Computed values

Within r²SCAN, trigonal strontium magnesium vanadium oxide (Sr3MgV2O9) (space group No. 164) is found to have an average volume per atom of 11.6 Å³/atom.
Within r2SCAN+rVV10, orthorhombic InAlSeS2 (space group No. 36) is found to have an average volume per atom of 23.3 Å³/atom.
orthorhombic protactinium uranium selenide (Pa2U2Se7) (space group No. 44) was studied in r²SCAN, where its average volume per atom equals 25.3 Å³/atom.
monoclinic lead manganese chromium oxide (PbMnCr2O8) (space group No. 12) was studied in r2SCAN+U, where its average volume per atom equals 14.7 Å³/atom.